First-principles data

With r2SCAN+rVV10, we obtain for a free-standing (11-20) film of 5 cation layers cut from wurtzite (P63mc) ZnO (bare) (remark: not checked against measurements; the k-mesh can miss a band edge) an ionisation energy (mean of both faces) of 6.23 eV, an electron affinity (mean of both faces) of 4.51 eV and a computed band gap (counting any surface states) of 1.72 eV. With a collision-limit estimate on PBE0-D3(BJ) with Lindemann falloff, we obtain for the gas-phase reaction AlH2Cp → AlHCp + H (remark: not checked against measurements) a log10 of an upper bound on the rate constant in s⁻¹ (300 °C, in 100 Pa of N2) of -11.8. Calculations on antipolar Pbca Hf<sub>0.5</sub>Zr<sub>0.5</sub>O<sub>2</sub> with a cation-site Si fraction of 3.12% and an uncompensated O-site vacancy fraction of 1.56% (unstressed, disorder represented by a single Zr<sub>16</sub>Hf<sub>15</sub>SiO<sub>63</sub> quasirandom cell) with HSE06 on r2SCAN+rVV10 geometries (remark: not checked against measurements) yield a highest filled level relative to the polar Pca21 phase's (aligned at the anions) of 1.15 eV and a lowest empty level relative to the polar Pca21 phase's (aligned at the anions) of 0.04 eV. With DFT-r2SCAN, we obtain for interstitial Na in alpha-Al2O3 (space group R-3c) (charge +1) a distance from Na to O (the 6 nearest O) of 2.03 Å, a stretching force constant between Na and O (the 6 nearest O) of 7.4 eV/Å², a distance from Na to Al (the 2 nearest Al) of 2.20 Å and a stretching force constant between Na and Al (the 2 nearest Al) of 7.6 eV/Å². With PBEsol on HSE06 geometries, we obtain for B on Si's site next to O on C's site in 4H-SiC (space group P63mc) (4H polytype, charge 0, spin 1/2, on the hexagonal site of C and the quasi-cubic site of Si, about Cs symmetry, nucleus: O with 3 Si at 1.83 to 1.85 Å, part of the defect, 2.79 Å from the atom with the most spin) an isotropic ¹⁷O hyperfine coupling a of -105 MHz, an axial ¹⁷O hyperfine coupling b (A∥ = a + 2b) of -1.08 MHz, a quadrupole coupling eQVzz/h of ¹⁷O of 6.09 MHz and a net spin on the atom (in its Voronoi cell) of 0.029 electrons. With PBE0-D3(BJ)//ωB97X-D3(BJ), we obtain for dissociative electron ionisation of an isolated GaH(PH<sub>3</sub>) molecule into Ga(PH<sub>3</sub>)⁺, atomic hydrogen and 2 outgoing electrons (remark: not checked against measurements) a thermochemical threshold energy at 0 K of 8.08 eV. With scalar-relativistic MP2, we obtain for an isolated neutral B–Se atom pair (energies in the center-of-mass system, collision at zero impact parameter, lowest state found) (remark: not checked against measurements) a distance of closest approach (at 1000 eV) of 0.3526 Å and a distance of closest approach (at 3000 eV) of 0.2111 Å. With ωB97M-V//ωB97X-D3(BJ), we obtain for the gas-phase dissociative electron attachment e⁻ + CH3CO → CMe⁻ + O (parent molecule: acetyl radical) (remark: not checked against measurements) a thermochemical threshold energy at 0 K of 7.33 eV. Calculations on the gas-phase reaction TiI4 + SiH4 → TiHI3 + SiH3I with transition-state theory on CCSD(T)//PBE0-D3(BJ) (remark: not checked against measurements) yield a log10 of the rate per molecule in s⁻¹ under 100 Pa of the co-reactant (200 °C) of -9.5, a log10 of the rate per molecule in s⁻¹ under 100 Pa of the co-reactant (300 °C) of -7.3 and a log10 of the rate per molecule in s⁻¹ under 100 Pa of the co-reactant (400 °C) of -5.7. With DFT-r2SCAN, we obtain for an O atom (neighbours Ga at 1.88 Å (which has 4 O), Ga at 1.89 Å (3 O), Ga at 1.95 Å (5 O); 3.02 Å from the defect) at an O vacancy (charge +1; the missing O was bonded to 2 Ga and 1 Zn; nearest metals Ga at 1.9 Å, Ga at 2.0 Å, Zn at 2.5 Å, Ga at 3.0 Å and Ga at 3.2 Å) in amorphous Ga-Zn-O with Ga:Zn = 5:1 (remark: not checked against measurements; a learned potential made the glass; this form is never the stable one in HSE06) an isotropic ¹⁷O hyperfine coupling of -68.3 MHz, a principal ¹⁷O hyperfine value (smallest in size) of -59.8 MHz, a principal ¹⁷O hyperfine value (middle in size) of -60.1 MHz and a principal ¹⁷O hyperfine value (largest in size) of -85.0 MHz. With harmonic transition-state theory on RPBE//rev-vdW-DF2, we obtain for the NiSi(010) surface step CH<sub>3</sub>(ad) → CH<sub>2</sub>(ad) + H(ad) (Ni/Si-terminated, cell edges b < a < c) a log10 of the forward rate constant in s⁻¹ (200 °C) of -2.6, a log10 of the forward rate constant in s⁻¹ (300 °C) of 0.0, a log10 of the forward rate constant in s⁻¹ (400 °C) of 1.9 and a log10 of the backward rate constant in s⁻¹ (300 °C, per site at unit coverages) of 0.5. With scalar-relativistic r2SCAN, we obtain for a gaseous Au(g) atom (unrestricted Kohn–Sham, lowest solution located) a net number of unpaired spins of 1 and a highest occupied orbital energy of -6.33 eV. Calculations on the aqueous cleavage of the In-N bond of [In(OH)3-NH2]⁻ (a cluster model of InN in an alkali) by HF with H3O⁺ (with 3 extra waters treated explicitly, 1 mol L⁻¹ preassembled etchant, metal first coordinates the incoming group) with ωB97M-V/SMD//B3LYP-D4 (remark: this method missed its lab check; the metal has fewer neighbors than in many solids, so may react far more easily than its film; the metal may hold too few waters; ωB97M-V's barriers on metals are below measured ones) yield a Gibbs energy barrier at 25 °C (largest rise from the reactants or any minimum reached first) of 47.0 kJ/mol and a log10 of the Eyring rate per bond in s⁻¹ (25 °C, 1 mol/L of preassociated etchant) of 4.6. With DFT-r2SCAN, we obtain for chlorine interstitial migration in Rh (space group Fm-3m, No. 225) (highest saddle point along the three-dimensional migration path, Cl with 7 Rh in its first coordination shell) a shortest Cl-Rh distance of 2.06 Å, a distance of Cl from the nearest ideal Rh site of 1.56 Å and a length of Cl's hop of 1.65 Å. Calculations on the reaction NH<sub>2</sub>OH + Si(NH<sub>2</sub>)<sub>4</sub> → NH<sub>3</sub> + Si(NH<sub>2</sub>)<sub>3</sub>(ONH<sub>2</sub>) in aqueous solution (1 M in pure H2O, no dissociation, no explicit solvent waters) with LC-ωPBE-D3(BJ)/SMD//B3LYP-D4 (remark: checked against only a few measurements) yield a Gibbs energy of reaction at 25 °C of -35.4 kJ/mol. Calculations on an In atom (bonded to 6 O; 3.75 Å from the defect) at interstitial H (charge -1; as H on metal; nearest metals Zn at 1.6 Å, In at 1.9 Å, In at 2.4 Å, In at 3.1 Å and In at 3.2 Å) in a-InGaZnO (In:Ga:Zn = 4:2:3) with DFT-r2SCAN (remark: such values missed their lab check, which had only other elements; a learned potential made the glass; usually not the lowest form at this charge; includes a lasting rearrangement of the glass) yield a quadrupole coupling C_Q of ¹¹⁵In of -187 MHz and a field-gradient asymmetry η of 0.23.